Simulation summary

Ti₂ZrVSi₄ (Pmmm)
functional: r2SCAN
density of states within about 0.2 eV of the Fermi energy: 0.525 states/eV per atom

rock-salt HfC (Fm-3m), +0.5% biaxial strain in the (110) plane
functional: PBEsol
density of states within about 0.2 eV of the Fermi energy: 0.144 states/eV per atom
ΔE vs. the undeformed cell: 1.021 meV atom⁻¹
average of the two in-plane principal stresses (tension taken as positive): 2.732 GPa

CrSe₂, sheet
functional: r2SCAN
density of states within about 0.2 eV of the Fermi energy: 0.598 states/eV per atom
spin polarization near the Fermi level: 72.21 %
largest single-site spin moment (m_max): 2.620 μ_B

V₂Ir₃Cu₃ (P4̄m2), at 20 GPa
functional: MS2
density of states within about 0.2 eV of the Fermi energy: 0.886 states/eV per atom

PbSiGe₂ (P3m1)
functional: r2SCAN+D3(BJ)
density of states within about 0.2 eV of the Fermi energy: 0.160 states/eV per atom

HfIrSi2 (Pmma)
functional: rSCAN
density of states within about 0.2 eV of the Fermi energy: 0.505 states/eV per atom

Na₅PF₂ (P4/mmm), at 12 GPa
functional: LDA
density of states within about 0.2 eV of the Fermi energy: 0.137 states/eV per atom

In₃Ga (Cmmm)
functional: PBEsol
density of states within about 0.2 eV of the Fermi energy: 0.390 states/eV per atom

V₂Te₃ (R3̄), -2% biaxial strain in the (0001) plane
functional: PBE
density of states within about 0.2 eV of the Fermi energy: 1.043 states/eV per atom
spin polarization near the Fermi level: 82.00 %
largest single-site spin moment (m_max): 1.991 μ_B
ΔE vs. the undeformed cell: 5.402 meV atom⁻¹
average of the two in-plane principal stresses (tension taken as positive): -1.643 GPa

InGaNSb (P3m1), -1% biaxial strain in the (0001) plane
functional: LDA
density of states within about 0.2 eV of the Fermi energy: 0.228 states/eV per atom

Zr3NbN4 (Cmmm), +3.38% shear strain between [001] and [010]
functional: PBE
density of states within about 0.2 eV of the Fermi energy: 0.379 states/eV per atom

FeTe, sheet
functional: WC
remark: doubtful
density of states within about 0.2 eV of the Fermi energy: 0.570 states/eV per atom
spin polarization near the Fermi level: 7.65 %